{"formula": "InGaZnO4", "sg": "P2/m", "case": "Al on Ga's site next to Hf on In's site, Ga and Zn ordered in rows, charge +1, on the In site with 6 O at 2.17 to 2.23 Å, atom: O with 1 Al at 1.81 Å, 2 Zn at 2.01 to 2.02 Å and 1 Hf at 2.34 Å, 1.8 Å from the defect", "xc": "HSE06 ΔSCF on r2SCAN geometries", "remark": "such values missed their lab check", "oxygen 1s core-electron binding energy minus its value at the same site in the defect-free lattice [eV]": 0.38, "O 1s binding energy minus its site-averaged value in the defect-free lattice [eV]": 0.44}
{"formula": "H-terminated Si(001)-(2×1) except at the reaction site", "case": "reaction SnH3* + H* → SnH2* + H2(g) (elimination from an adsorbed fragment; the group's H leaves with the other site's H) at neighbouring atoms of two dimers in one row (Ge-SnH3 and Ge-H), 2.36 nm² cell", "xc": "HSE06-D3(BJ)//r2SCAN+rVV10", "remark": "not checked against measurements; a spin crossing wasn't calculated", "activation energy [eV]": 1.82, "overall energy barrier including desorption (largest rise from any state to a later one) [eV]": 1.82}
{"formula": "monoclinic HfO2", "sg": "P21/c", "case": "F on O's site next to a vacancy of O, on the O site with 4 Hf neighbours at a mean 2.20 Å and the O site with 3 Hf neighbours at a mean 2.08 Å, net spin 1 μB at charge +2 and 0 μB at charge +1, in a metastable form at charge +2", "xc": "DD-r2SCAN", "remark": "the pair isn't bound at some charges; such values missed their lab check", "lattice relaxation energy in charge state +2, starting from the relaxed structure of charge state +1 [eV]": 1.02, "Huang-Rhys parameter for charge state +2, from the relaxed geometry of charge state +1": 31, "effective phonon energy at charge +2, +2/+1 configuration coordinate [meV]": 27, "lattice relaxation energy in charge state +1, starting from the relaxed structure of charge state +2 [eV]": 1.03, "Huang-Rhys parameter for charge state +1, from the relaxed geometry of charge state +2": 30, "effective phonon energy at charge +1, +2/+1 configuration coordinate [meV]": 28}
{"formula": "amorphous In2O3 (a-In2O3)", "case": "O atom (bonded to 4 In; 3.35 Å from the defect) at an O vacancy (charge 0; the missing O was bonded to 3 In; nearest metals In at 1.7 Å, In at 2.0 Å, In at 2.6 Å, In at 3.8 Å and In at 3.8 Å)", "xc": "LAK on r2SCAN geometries", "remark": "such values missed their lab check; a learned potential made the glass; it may ionize in a larger cell; the sign means little, as η is near 1", "oxygen-17 quadrupolar coupling C_Q [MHz]": -1.55}
{"formula": "α-quartz SiO2", "case": "Li in an interstitial position (Li_i), net spin 1 μB at charge 0 and 0 μB at charge -1", "xc": "HISS", "remark": "one charge is never the lowest (negative U); such values missed their lab check", "vertical absorption energy for exciting an electron from the defect at charge -1 to the conduction band [eV]": 4.37, "vertical PL energy, valence band hole captured by the defect at q = -1 [eV]": 4.61}
{"formula": "the bcc Mo(110) / C11b MoSi2(110) junction", "case": "listed from the bottom up, matched at 10:4 surface cells, strained by up to 0.7%, each crystal's close-packed rows turned from the last one's by 4°", "xc": "GGA-PBEsol", "remark": "the same calculation in r2SCAN missed its lab check; an idealized interface", "Wad of the Mo/MoSi2 interface with Mo below [J/m²]": 4.57}
{"formula": "hexagonal Co", "sg": "P63/mmc, #194", "case": "Pd at an Co lattice site, (0001)⟨11-20⟩ edge dislocation,, Burgers vector 1/3⟨11-20⟩, line along ⟨1-100⟩, glide plane (0001), one defect per 8.7 Å of line", "xc": "RPBE", "remark": "the same calculation in r2SCAN missed its lab check in other metals", "Eb to the dislocation, positive if attractive [eV]": 0.32}
{"formula": "the intermediate in the aqueous cleavage of the Si-O bond of SiF-O at a corner of the cube Si8O12, whose other corners bear H (a cluster model of SiO2) by H3PO4", "case": "3 further explicit waters, etchant at 1 mol/L, associative path; at this point: adduct", "xc": "ωB97M-V/SMD//B3LYP-D4", "bond order (Wiberg) of the Si–O linkage to the departing fragment": 0.67, "IAO net charge q(Si) of the central atom [e]": 1.89, "IAO atomic charge on the departing O atom [e]": -0.99}
{"formula": "C substituting for O in a W(110)/monoclinic HfO2(010)/W(110) stack", "case": "1.4 Å from the electrode's outer plane at interface 1, at a site bonded to 1 Hf + 2 W, 9.4×10¹³ per cm²", "xc": "LAK", "remark": "one site in one model; the defect moves or rebonds away from this site; includes a wider rearrangement of the stack; not checked against measurements", "ΔE_form (Fermi level of the electrode, bulk graphite and O2 molecule references) [eV]": 3.74}
{"formula": "gaseous Htfac", "case": "name: trifluoroacetylacetone (enol)", "xc": "r2SCAN-D4//ωB97X-D3(BJ)", "remark": "this method's mean absolute error is over its lab check's limit", "ionization energy without geometry relaxation [eV]": 9.78, "electron affinity (adiabatic) [eV]": 0.95}
{"formula": "H-transfer step from adsorbed CH3CH2CH to the Ir(211) surface, CH3CH2CH* → CH3CH2C* + H*", "xc": "rev-vdW-DF2", "remark": "not checked against measurements", "reaction energy relative to isolated adsorbed species, without coadsorbate interactions [eV]": -0.58}
{"formula": "amorphous WO3 with 4.1 × 10¹⁴ OH/cm² (model of W native oxide)", "case": "reaction O-H* + Ru(EtCp)(NC4H4) → O-Ru(NC4H4)* + EtCpH (Ru(EtCp)(NC4H4) = (ethylcyclopentadienyl)(pyrrolyl)ruthenium), 1.46 nm² cell", "xc": "r2SCAN+rVV10", "remark": "one patch of a glass that a learned potential made", "Ru–O bond length of the newly formed bond in the product [Å]": 2.02}
{"formula": "appearance of H⁺ from gaseous SnH(NH2)2 under electron impact (co-products: Sn(NH2)2 + 2 e⁻)", "xc": "ωB97M-V//ωB97X-D3(BJ)", "remark": "not checked against measurements", "thermodynamic threshold (T = 0 K) [eV]": 14.50}
{"formula": "Zn atom adsorbed on divacancy-defective free-standing graphene", "xc": "RPBE on r2SCAN+rVV10 geometries", "remark": "the same calculation in r2SCAN+rVV10 missed its lab check", "E_ads at the most favorable site, referenced to the isolated atom, positive for binding [eV]": 1.39, "transition-state energy for penetration relative to the free atom [eV]": 1.10, "energy at the global minimum site vs. adatom on the pristine sheet [eV]": -1.49, "energy at the through-sheet saddle point with respect to an adatom on the defect-free sheet [eV]": 1.00}
{"formula": "gaseous PEt", "xc": "ωB97M-V//PBE0-D3(BJ)", "spin multiplicity 2S+1 of the electronic ground state": 3}
{"formula": "gas-phase reaction [ScBr3]2 → 2 ScBr3", "xc": "CCSD(T)//PBE0-D3(BJ)", "remark": "not checked against measurements", "ΔH_diss at 298 K [kJ/mol]": 209.0}
{"formula": "the gas-phase reaction Co(tmeda)Cl2 → Co(CH3N(CH2)CH2CH2N(CH3)CH3)Cl + HCl", "case": "tmeda: tetramethylethylenediamine", "xc": "r2SCAN-D4//PBE0-D3(BJ)", "remark": "not checked against measurements; a ground state's spin is unsure", "enthalpy of reaction at 298 K [kJ/mol]": 251.1}
{"formula": "Pca2₁ HfO2 with 6.25% Gd on cation sites, compensated by vacancies on 1.56% of O sites", "case": "stress-free, one quasi-random Hf30Gd2O63 cell, single domain, axis 1 the long one and 3 along the polarization as counted from fluorite", "xc": "r2SCAN+rVV10", "remark": "not checked against measurements", "stiffness tensor element c44 [GPa]": 92, "stiffness tensor element c55 [GPa]": 86, "stiffness tensor element c66 [GPa]": 124}
{"formula": "CCHC adsorbed on the (110) facet of Al3Ti with Al as the terminating layer", "xc": "r2SCAN+rVV10//rev-vdW-DF2", "remark": "the same calculation in rev-vdW-DF2 missed its lab check", "formation energy relative to CH4(g) and H2(g) [eV]": 4.58}
{"formula": "a-Al2O3 with a surface OH coverage of 7.2 per nm²", "case": "reaction [C6H13S]* + MoO2Cl2 → Cl* + [C6H13S]MoO2Cl at a full inhibitor layer of hexanethiol (bound by HexSH + OH* → C6H13S* + H2O; 4.5 per nm²), 1.11 nm² cell", "xc": "optB88-vdW//r2SCAN+rVV10", "remark": "not checked against measurements; one patch of a glass that a learned potential made; the slab has a lower form", "reaction energy with the products still adsorbed, referenced to the separated reactants [eV]": -0.40}
{"formula": "NiCl2 (10-14)", "case": "top Ni atom (originally bonded to 5 Cl) carrying 1 NH3, 1.44 nm² cell", "xc": "r2SCAN+rVV10", "q_Bader(Ni) [e]": 1.14, "summed ligand Bader charge [e]": 0.14, "outward shift of the Ni atom [Å]": 0.23, "shortest bond length between the Ni atom and the surface [Å]": 2.37, "number of surface bonds retained by the Ni atom": 5}
{"formula": "the aqueous reaction Si(OH)2(CH3)(OSi(OH)3) + HF → SiF(OH)2(CH3) + Si(OH)4", "case": "undissociated molecules at 1 mol/L in pure water, no explicit solvent", "xc": "ωB97M-V/SMD//B3LYP-D4", "remark": "checked against only a few measurements; the continuum hydrates HF too weakly", "ΔrG(25 °C) [kJ/mol]": -35.1, "ΔE_rxn (electronic) [kJ/mol]": -24.3}
{"formula": "the reaction SiF* → F* + Si* on Mo(110)", "xc": "non-spin-polarized r2SCAN+rVV10//rev-vdW-DF2", "remark": "the same calculation in rev-vdW-DF2 missed its lab check; these minima needn't be the lowest", "forward energy barrier measured from the nearest reactant-side minimum along the reaction path [eV]": 1.199, "reverse reaction barrier, Eb,rev, from the minimum reached by downhill relaxation from the TS to the product side [eV]": 1.026}
{"formula": "a regular Ge-Ge bond near the interface of GeO2 on Ge(001)", "case": "1.1 Å into the Ge from interface 1, total charge 0, reaction: Ge-Ge + HF → Ge-F + H-Ge", "xc": "r²SCAN", "remark": "one path at one site in one model; not checked against measurements", "EIS relative to neutral site + HF(g) [eV]": -0.26, "relative energy of the final state (zero: separated neutral site and HF gas molecule) [eV]": 1.00}